We ran r2SCAN on In3TaO7 (C2221) and found that its theoretical density is 7.71 g cm⁻³, its E_compound − E_competing phases is 114 meV/atom and its cohesion energy is 5.35 eV atom⁻¹.

In the lab, Lu2S3 (rhombohedral, R-3c) shows a density of 6.26 g/cm³ (298 K). We ran r2SCAN+rVV10 on orthorhombic Lu2S3 (Pbcn) and found that its theoretical density is 6.56 g cm⁻³ and its cohesion energy is 5.98 eV atom⁻¹.

When AgCuZnSiS4 (Pna21) is calculated with HSE06, the total magnetic moment per atom is 0.00 μ_B/atom.

When rhombohedral Au2C2TaTi2 (R-3m) is calculated with r2SCAN, the shear modulus of elasticity is 80 GPa and the Young's modulus E is 211 GPa.

When the (010) surface of Pd2Ag4Sn (Cmmm) is calculated with r2SCAN+rVV10, the surface energy is 1.20 J/m².

When double perovskite CoFeLa2O6 (R-3) is calculated with r2SCAN+U, the total magnetic moment per atom is 0.50 μ_B/atom.

We ran HSE06+D3 on Ga2SeS (R3m) and found that its V/N is 22.3 Å³ per atom.

When orthorhombic Bi7PdZr3 (Pnma) is calculated with r2SCAN (remark: with spin-orbit coupling), the E_compound − E_competing phases is 40 meV/atom.